First-principles data

crystal; case; method; remark; result
bare (110)-oriented Mo; "band of the rock of CH3 bonded to Al (mixed with the rock of CH3 bonded to Al and Mo; the higher in wavenumber of 2 such; one mode per cell) at the reacting site after the step AlHMe2 → AlMe2* + H*, 1.1 nm² per periodic cell"; rev-vdW-DF2; "not checked against measurements; the product may have lower forms"; infrared band strength per cell for out-of-plane polarisation 12 km/mol
amorphous SiO2 with 4.1 OH per nm²; "band of the Mo-Cl stretch of Cl bonded to Mo (mixed with the Mo-O stretch of OH bonded to Mo and Si; 2 modes per cell) at the reacting site before the step O-H* + O-MoCl4* → (O)2MoCl3* + HCl (earlier: MoCl5 binds at O-H and loses Cl as HCl), 1.5 nm² cell"; r2SCAN+rVV10; "not checked against measurements; one small patch, and a learned potential made the glass; less sure, as it couples to atoms that were held"; infrared band strength per cell for out-of-plane polarisation 75 km/mol
hydroxylated α-Al₂O₃(0001) with a bridging OH density of 15.3 nm⁻²; band of the Al-O stretch of OH bonded to two Al (3 modes per cell) at the reacting site after the step O-H* + HfBr4 → O-HfBr3* + HBr, 1.4 nm² per periodic cell; r2SCAN+rVV10; "not checked against measurements; the product may have lower forms; less sure, as it couples to atoms that were held"; infrared band strength per cell for out-of-plane polarisation 13 km/mol
β-Si₃N₄(0001) functionalized with NH₂ at 6.0/nm² and NH at 6.0/nm²; band of the scissor of NH2 bonded to Hf and Si (one mode per cell) at the reacting site after the step N-Hf(NH2)(NEtMe)2* + NH3 → N-Hf(NH2)2(NEtMe)* + HNEtMe (earlier: Hf(NEtMe)4 binds at N-H and loses NEtMe as HNEtMe, then NH3 replaces the grafted group's NEtMe with NH2, releasing HNEtMe), 1.5 nm² per periodic cell; DFT (PBEsol); "not checked against measurements; the product may have lower forms; rough, from few k-points"; per-cell infrared absorption intensity summed over x and y in the surface plane 66 km/mol
otherwise H-terminated Si(111); band of the antisymmetric Si-H stretch of SiH3 bonded to Si (4 modes per cell) at the reacting site after the step Si2H6(g) → SiH3* + SiH3* (at two neighbouring top atoms (bare Si and bare Si)), 1.2 nm² per periodic cell; rev-vdW-DF2; "not checked against measurements; the product may have lower forms"; infrared band strength per cell for out-of-plane polarisation 1.3 km/mol
AlN(101̄0) with 1 ML NH₂ atop surface Al and 1 ML H atop surface N (one per site); "band of the bend of NH bonded to three Al (the 3rd highest in wavenumber of 3 such; 2 modes per cell) at the reacting site after the step N-H* + N-Hf(NH2)3* → (N)2Hf(NH2)2* + NH3 (earlier: HfCl4 binds at N-H and loses Cl as HCl, then NH3 replaces the grafted group's Cl with NH2, releasing HCl (three times)), 0.9 nm² per periodic cell"; r2SCAN+rVV10; "not checked against measurements; the product may have lower forms"; infrared band strength per cell for out-of-plane polarisation 36 km/mol
bare (0001)-oriented Ru; band of the symmetric C-H stretch of CH3 bonded to Si (one mode per cell) at the reacting site after the step SiMe3* → SiMe2* + Me* (earlier: SiMe3(NMe2) dissociates at its bond to NMe2), 1.0 nm² per periodic cell; r2SCAN+rVV10; "not checked against measurements; the product may have lower forms"; infrared band strength per cell for out-of-plane polarisation 6.9 km/mol
bare (111)-oriented Al; band of the antisymmetric C-H stretch of CH3 bonded to N (2 modes per cell) at the reacting site after the step SiMe3(NMe2) → SiMe3* + NMe2*, 1.1 nm² per periodic cell; r2SCAN+rVV10; "not checked against measurements; the product may have lower forms"; infrared band strength per cell for out-of-plane polarisation 13 km/mol
amorphous InGaZnO₄ surface with 6.9 OH groups per nm²; "band of the Si-O stretch of O bonded to Ga and Si (mixed with the Ga-O stretch of O bonded to Ga and Si; one mode per cell) at the reacting site before the step O-SiH2(NHtBu)* + H2O → O-SiH2(OH)* + tBuNH2 (earlier: SiH2(NHtBu)2 binds at O-H and loses NHtBu as tBuNH2), 1.2 nm² per periodic cell"; DFT (PBEsol); "not checked against measurements; one small patch, and a learned potential made the glass"; infrared band strength per cell for out-of-plane polarisation 15 km/mol
aminated m-HfO₂(001) carrying 3.8 μ2-NH₂ and 3.8 μ2-OH per nm²; band of the rock of NH2 bonded to two Hf (2 modes per cell) at the reacting site after the step N-H* + HfCl4 → N-HfCl3* + HCl, 1.1 nm² per periodic cell; DFT (PBEsol); "not checked against measurements; the product may have lower forms; less sure, as it couples to atoms that were held"; infrared band strength per cell for out-of-plane polarisation 0.1 km/mol
bare (0001)-oriented Co; "band of the symmetric Co-Mo stretch of Mo bonded to Cl, four Co and two O (mixed with the motion of the slab's own bonds; one mode per cell) at the reacting site after the step MoO2Cl2 → MoO2Cl* + Cl*, 0.8 nm² per periodic cell"; r2SCAN+rVV10; "not checked against measurements; the product may have lower forms; less sure, as it couples to atoms that were held"; infrared band strength per cell for out-of-plane polarisation 0.5 km/mol
O/Ir(111) at θ = 1/4 ML, fcc hollow sites, (2×2); band of the antisymmetric C-H stretch of CH3 bonded to Pt (6 modes per cell) at the reacting site after the step Pt(MeCp)Me3 → C9H15Pt* + H* (Pt(MeCp)Me3 dissociates at a C-H bond of the ring's methyl), 1.0 nm² per periodic cell; rev-vdW-DF2; "not checked against measurements; the product may have lower forms"; infrared band strength per cell for out-of-plane polarisation 35 km/mol